* Na2MgI4 in I4/mmm: DFT (PBEsol) (remark: doubtful: two programs disagree under PBEsol) hole eff. mass (directional harmonic avg.) 0.949 m_e
* GeSbS3 in R-3: r2SCAN+D3(BJ) hole eff. mass (directional harmonic avg.) 0.867 m_e
* KNa2As in Fm-3m: DFT (PBEsol) hole eff. mass (directional harmonic avg.) 0.184 m_e, modulus of rigidity (Hill average) 14.53 GPa, VRH Young's modulus 36.00 GPa, C11 37.81 GPa, C12 15.55 GPa
* BaSr2W2O9 in R3m: DFT-LDA (remark: doubtful) hole eff. mass (directional harmonic avg.) 1.418 m_e
* Ga2AlAsSe2S in Cm: r2SCAN meta-GGA hole eff. mass (directional harmonic avg.) 0.630 m_e, highest phonon frequency at q = 0 for the cell used in the calculation 496.4 cm-1, mixing energy relative to Ga2AlAsSe3 and Ga2AlAsS3 in the Cm structure -8.032 meV/atom
* SbPO4 in Cmcm: OFR2 (remark: doubtful) hole eff. mass (directional harmonic avg.) 0.642 m_e
* SrMgC4 in Cmmm: DFT (PBEsol) hole eff. mass (directional harmonic avg.) 1.267 m_e
* Hf3S4Se2 in P3m1: rVV10 hole eff. mass (directional harmonic avg.) 0.314 m_e, modulus of rigidity (Hill average) 24.54 GPa, VRH Young's modulus 60.69 GPa, C11 129.3 GPa, C12 26.37 GPa
* ordered Ba0.5Sr0.25Ca0.25Te in I4/mmm: DFT (PBEsol) hole eff. mass (directional harmonic avg.) 0.338 m_e, modulus of rigidity (Hill average) 19.68 GPa, VRH Young's modulus 49.61 GPa, highest phonon frequency at q = 0 for the cell used in the calculation 133.8 cm-1, mixing energy relative to BaSrTe2 and BaCaTe2 in the P4/mmm structure -0.519 meV/atom, VRH Poisson's ratio 0.261
* RbCdIrBr5Cl in P1: r2SCAN meta-GGA (remark: doubtful) hole eff. mass (directional harmonic avg.) 2.500 m_e
* Mg2Nb2Se7 in C2/m: MS1 hole eff. mass (directional harmonic avg.) 0.462 m_e
* NaHTe in P21/m: DFT-LDA hole eff. mass (directional harmonic avg.) 0.547 m_e
* AgAl2O3Br in Cm: HSE12 (remark: doubtful) hole eff. mass (directional harmonic avg.) 0.605 m_e
* Cd6MgSe3Te4 in R3m: r2SCAN meta-GGA hole eff. mass (directional harmonic avg.) 0.294 m_e
* SrThBr6 in C2/m: TASK (remark: doubtful) hole eff. mass (directional harmonic avg.) 2.934 m_e
* K2TlAsF6 in R3: MS-PBEl hole eff. mass (directional harmonic avg.) 1.132 m_e
* Na4AlInI6 in C2/m: AM05 hole eff. mass (directional harmonic avg.) 0.503 m_e, mixing energy relative to Na2AlI3 and Na2InI3 in the Immm structure 0.688 meV/atom
* BaPbSe2 in R-3m: DFT (PBEsol) hole eff. mass (directional harmonic avg.) 0.343 m_e, modulus of rigidity (Hill average) 23.88 GPa, VRH Young's modulus 61.16 GPa, C11 75.72 GPa, C12 24.43 GPa
* Mg2AgGaTe4 in I-42m: r2SCAN+SOC hole eff. mass (directional harmonic avg.) 0.312 m_e
* KMgSbCl6 in P312: r2SCAN+D3(BJ)-ATM (remark: doubtful) hole eff. mass (directional harmonic avg.) 5.515 m_e
* RbZn2BO3Cl2 in R32: r2SCAN meta-GGA hole eff. mass (directional harmonic avg.) 1.989 m_e
* YScSb2O8 in I-4m2: HLE16 (remark: doubtful) hole eff. mass (directional harmonic avg.) 3.931 m_e
* Zn3AsCl3 in Pm: r2SCAN meta-GGA hole eff. mass (directional harmonic avg.) 0.340 m_e
* LiYSe2 in P-3m1: r2SCAN meta-GGA hole eff. mass (directional harmonic avg.) 0.456 m_e